Simulation summary

cubic TiMnOsAl [F-43m] by r2SCAN+rVV10 => largest atomic magnetic moment 3.16 μB, magnetization 0.00 T, abs(P(E_F)) 0.00 %, energy of the lowest non-ferromagnetic order relative to the ferromagnetic state -19 meV per magnetic atom
tetragonal CrNb₁₂O₈ [P4/mmm] by DFT-r2SCAN (remark: the magnetic order is undecided) => largest atomic magnetic moment 0.55 μB, magnetization 0.02 T, abs(P(E_F)) 2 %, energy of the lowest non-ferromagnetic order relative to the ferromagnetic state -0.7 meV per magnetic atom